Computed values

With r²SCAN+rVV10 with HSE06 band edges, we obtain for Imma BaAg2(112) on Pm-3m Sr3BiN(110), fit 2 (remark: this method failed a lab check: a barrier's change between two metals on one substrate) an electron barrier of 0.273 eV. Calculations on a film of cubic Na(110) on TiO$_{2}$(110) (P4$_{2}$/mnm) with r²SCAN+rVV10 with HSE06 band edges (remark: this method failed a lab check: a barrier's change between two metals on one substrate) yield an electron barrier of 0.363 eV and a hole barrier of 3.01 eV. Calculations on Pm-3m HfRu(110) on P-43m Cu3VS4(110) with r²SCAN+rVV10 with HSE06 band edges (remark: this method failed a lab check: a barrier's change between two metals on one substrate) yield an electron barrier of 0.940 eV and a hole barrier of 1.06 eV. With r²SCAN+rVV10 with HSE06 band edges, we obtain for the Au(001)/fluorite-structured CaF$_{2}$(110) interface an electron barrier of 5.38 eV.